Compound	Space group	System	Method	Remark	Result	experimental value
Cu2SnTe3	Imm2	-0.8% equibiaxial strain in (001)	HSE12s	-	strain energy 0.734 meV per atom; avg. in-plane stress (+ = tension) -0.505 GPa	-
MgBeSe2	I-42d	-	r²SCAN+D3(BJ)-ATM	-	static ε_r 7.5	-
Ta3Ru	Fm-3m	-	DFT-PBEsol	without LO-TO splitting	ω_max(Γ) 190 cm^-1	-
In5GaAs4Sb2	C222	-	DFT-PBEsol	-	atomic volume 29.2 A^3/atom	-
Cs2La2ZnCdS6	Amm2	-	r²SCAN+D4	doubtful	directional harmonic mean hole mass ⟨1/m_h*⟩⁻¹ 0.949 mₑ	-
RbAuF4	Immm	-	DFT-r2SCAN	-	mean electronic dielectric constant ε_∞ 2.458; zero-frequency electronic refractive index (directional average) 1.568	-
1T-NbSe2	-	+1.5% uniaxial strain parallel to [1-100]	HSE06+D3(BJ)	-	calculated band gap E_g 0.00 eV	unstrained NbSe2 (trigonal prismatic polymorph): band gap 0 eV (a metal, no gap)
Ru2Al3	I4/mmm	+3.38% shear strain between [100] and [001]	DFT-HSE06	without LO-TO splitting	ω_max(Γ) 423 cm^-1	-